hydroxylated monoclinic HfO₂(001) with a bridging OH coverage of 7.6 per nm², in which 0.9 OH per nm² have been replaced by Cl, surface area of 1.05 nm² per cell
functional: RPBE//r2SCAN+rVV10
E_vac(modified) − E_vac(unmodified), each relative to the potential deep in the slab: 0.34 eV